When a neutral vacant hafnium site in ScHf3N4 (scandium hafnium nitride) [#221] (supercell size: 32 atoms, reference: pure elements) is calculated with PET-OMat-S (machine-learned potential), the energy of formation is 2.72 eV.

We ran r2SCAN+D3(BJ) on HfZrSnS2Te3Se [#8] and found that its D(E) averaged from about 0.4 eV below to about 0.4 eV above EF is 0.224 states/eV per atom, its G_VRH is 15.39 GPa, its E_Hill is 38.27 GPa, its Γ-point frequency of the computational cell's topmost phonon branch is 323.7 cm⁻¹, its alloy formation enthalpy from the P1 parent compounds HfZr2S2Te3Se and HfSn2S2Te3Se is -12.87 meV/atom and its isotropic Poisson ratio (VRH) is 0.243.

When K2RbTlCd2Si2S8 [#16] is calculated with MGGAC, the calculated E_gap is 3.63 eV.

When a sheet of Pd2Se3 [Cmcm] (2 layers) is calculated with HSE06+D3, the calculated E_gap is 1.21 eV.

When a neutral vacant antimony site (next to 2 Ga and 2 In) in In4Ga2As3Sb3 [#6] (24-site supercell) is calculated with HSE06, the D(E) averaged from about 0.4 eV below to about 0.4 eV above EF is 0.159 states/eV per atom.

When a (100)-oriented film of ZrPd2Al5 intermetallic (ca. 10 Å thick, in the ordered crystal's own setting, outermost Al sites occupied by Cd) is calculated with PBEsol, the calculated E_gap is 0.00 eV.

We ran PBEsol on BaInAlTe4 [P4/nbm] and found that its enthalpy of formation is -0.81 eV atom⁻¹.

We ran r2SCAN on the (001) surface of Np2Se5 [P42/nmc] (15.5 Å film) (remark: doubtful: it includes the strain energy of another functional's geometry) and found that its E_surf is 0.21 J/m2.

We ran rVV10 on a 2D sheet of NbSiSe [#129] (layer count 1) and found that its WF is 4.69 eV.

We ran HSE06 on the (100) face of Nb4CrN5 (niobium chromium nitride) [#87] (thickness t = 10.3 Å) (remark: doubtful: it includes the strain energy of another functional's geometry) and found that its E_surf is 1.83 J/m2.

When the (010) surface of Mg3Se2Te [Cc] (13.0 Å film) is calculated with HSE06, the IP is 6.62 eV.

We ran PBEsol on a hafnium substitutional on tantalum in TaV2Si6 (tantalum vanadium silicide) [#21] (1 out of 4) and found that its substitutional energy is 0.18 eV.

When Cu2NiO3 [Pmmn] is calculated with PBEsol+DMFT (remark: not the ground state), the calculated E_gap is 3.04 eV.

We ran PBEsol on the (100) surface of BiInO3 [Pna21] (8.9 Å film) and found that its IP is 5.99 eV.

We ran LDA on a neutral vacant gold site in KAuC2 (potassium gold carbide) [#123] (32-site supercell) (remark: doubtful: the moment doesn't fit the electron count, so bands are partly filled on this k-mesh) and found that its net spin magnetisation per cell is 0.702 μ_B and its largest single-site spin moment (m_max) is 0.279 μ_B.

We ran r2SCAN on ordered Sn0.5Ge1.5C(11-20) [#156] (thickness t = 3.6 Å) and found that its IP is 4.86 eV.

We ran r2SCAN+SOC on the (110) face of PdCuAl2 intermetallic [#225] (thickness t = 6.4 Å) (remark: doubtful) and found that its WF is 4.77 eV.

We ran HSE06 on WPd4 intermetallic [#87] and found that its calculated E_gap is 0.00 eV.

When ScRu2Ga2 intermetallic [#127] is calculated with optB88-vdW, the D(E) averaged from about 0.4 eV below to about 0.4 eV above EF is 0.413 states/eV per atom.

When a tin substitutional on silicon (5-fold site) in BaPdSi3 (barium palladium silicide) [#107] (1 out of 15) is calculated with r2SCAN, the substitutional energy is -0.11 eV.

When a neutral Ni interstitial in Ni2AgTe3 [P-3m1] (36-atom cell, from the pure elements) is calculated with r2SCAN+rVV10, the energy of formation is 0.15 eV.

When the (010) surface of ErSeO3Cl [Pnma] (10.4 Å film) is calculated with PBEsol, the net magnetic moment μ is 0.50 μB/atom.

When the (101) face of Mn3B2 (manganese boride) [#127] (thickness t = 6.4 Å) is calculated with PBEsol, the average nearest-neighbor distance ⟨dNN⟩ is 1.975 Å, the extent of the slab's atomic coordinates along the surface normal is 5.769 Å and the smallest interatomic separation is 1.783 Å.

When the (11-20) face of AuInSb (gold indium antimonide) [#156] (thickness t = 8.1 Å) is calculated with r2SCAN, the average nearest-neighbor distance ⟨dNN⟩ is 2.760 Å, the extent of the slab's atomic coordinates along the surface normal is 6.033 Å and the smallest interatomic separation is 2.715 Å.

We ran PET-OMAD-S (machine-learned potential) on Cd substituting for Sn in D019 Ti3Sn [P63/mmc] (1 in 6) and found that its substitutional energy is 1.39 eV.

We ran HSE06+D3(BJ) on a neutral niobium interstitial in NbW3S7Te [#156] (36-site supercell) and found that its D(E) averaged from about 0.4 eV below to about 0.4 eV above EF is 0.253 states/eV per atom.

We ran PBEsol on CsK4CuBi2 intermetallic [#166] and found that its Γ-point frequency of the computational cell's topmost phonon branch is 219.7 cm⁻¹ and its alloy formation enthalpy from the R-3m parent compounds Cs5CuBi2 and K5CuBi2 is -5.969 meV/atom.

We ran r2SCAN+rVV10 on TaO2 (tantalum oxide) [#88] (remark: doubtful: it includes the strain energy of another functional's geometry) and found that its enthalpy of formation is -2.90 eV atom⁻¹.

We ran PBEsol on a neutral vacant gold site (5-fold site) in Ca3Au4Zn7 intermetallic [#2] (28-site supercell) and found that its D(E) averaged from about 0.4 eV below to about 0.4 eV above EF is 0.419 states/eV per atom.

We ran Stillinger-Weber (force field) on CdHg2Zn2S5 (cadmium mercury zinc sulfide) [#8] and found that its polycrystalline transverse sound velocity is 2.158 km/s and its elastic-constant Debye temperature TD is 254.2 K.

We ran PET-OMat-S (machine-learned potential) on CuInSn intermetallic [#166] and found that its C44 is 24.22 GPa, its isotropic Poisson ratio (VRH) is 0.331, its polycrystalline P-wave velocity is 3.367 km/s, its polycrystalline transverse sound velocity is 1.691 km/s and its elastic-constant Debye temperature TD is 200.9 K.

When Sr4RuO6 (strontium ruthenium oxide) [#167] is calculated with PBEsol, the calculated E_gap is 0.00 eV.